First-principles data

Crystal & Symmetry & System & Functional & Remark & Result \\
\hline
ThNiAl & P-62m & (10-10) surface, 18.0 Å film & DFT-r2SCAN & - & density of states within about 0.2 eV of the Fermi level 0.542 states/eV per atom \\
tetragonal InCu & I4/m & - & DFT-HSE06 & - & density of states within about 0.2 eV of the Fermi level 0.302 states/eV per atom \\
trigonal NiPt$_{2}$Ru$_{3}$ (11$\bar{2}$0) surface & P3m1 & 6.8 Å slab & DFT-PBEsol & - & density of states within about 0.2 eV of the Fermi level 1.503 states/eV per atom \\
orthorhombic WVTaSi$_{6}$ (110) surface & Fmm2 & 7.9 Å slab & DFT-PBEsol & - & density of states within about 0.2 eV of the Fermi level 0.491 states/eV per atom \\
monoclinic SnAg$_{2}$Pd$_{3}$ (001) surface & P2/m & 13.9 Å slab & DFT-HSE06 & - & density of states within about 0.2 eV of the Fermi level 0.292 states/eV per atom \\
La3RhAg2In3 & P-62m & (10-10) surface, 13.0 Å film & DFT-HSE06 & - & density of states within about 0.2 eV of the Fermi level 0.668 states/eV per atom \\
hexagonal BiInSc$_{4}$N$_{2}$ (11$\bar{2}$0) surface & P$\bar{6}$m2 & 6.6 Å slab & DFT-HSE06 & - & density of states within about 0.2 eV of the Fermi level 0.541 states/eV per atom \\
Ta3Au & P4/mmm & (110) surface, 9.5 Å film & r2SCAN+rVV10 & doubtful & density of states within about 0.2 eV of the Fermi level 0.869 states/eV per atom \\
monoclinic Ga$_{2}$Cu$_{4}$Au$_{5}$ (100) surface & C2/m & 8.5 Å slab & DFT-HSE06 & - & density of states within about 0.2 eV of the Fermi level 0.223 states/eV per atom \\
monoclinic Ti$_{6}$N$_{5}$ (110) surface & C2/m & 8.5 Å slab & DFT-HSE06 & - & density of states within about 0.2 eV of the Fermi level 0.383 states/eV per atom \\
cubic Sc$_{6}$Mg$_{2}$O & Fm$\bar{3}$m & - & MVS & - & density of states within about 0.2 eV of the Fermi level 0.873 states/eV per atom \\
tetragonal RuMn$_{4}$Hf$_{5}$ (110) surface & P4/mmm & 8.9 Å slab & DFT-HSE06 & - & density of states within about 0.2 eV of the Fermi level 0.628 states/eV per atom; spin polarisation near the Fermi level -16.53 %; largest spin moment on one atom 3.956 μB \\
Zr$_{5}$CaN$_{6}$ & - & (010) surface slab, ~15 Å thick ({110} of the parent cubic lattice), outermost N replaced by As & DFT-r2SCAN & - & density of states within about 0.2 eV of the Fermi level 0.368 states/eV per atom \\
monoclinic SnAuPd$_{4}$ (100) surface & C2/m & 16.7 Å slab & DFT-r2SCAN & - & density of states within about 0.2 eV of the Fermi level 0.435 states/eV per atom \\
orthorhombic Ni$_{3}$PtCo$_{2}$ (010) surface & Amm2 & 7.7 Å slab & DFT-HSE06 & doubtful: the run may have ended in a false, metastable or unconverged electronic or spin state & density of states within about 0.2 eV of the Fermi level 0.225 states/eV per atom; spin polarisation near the Fermi level 1.82 %; largest spin moment on one atom 2.233 μB \\
hexagonal NbTaN$_{2}$ (10$\bar{1}$0) surface & P$\bar{6}$2m & 10.3 Å slab & DFT-PBEsol & - & density of states within about 0.2 eV of the Fermi level 0.443 states/eV per atom \\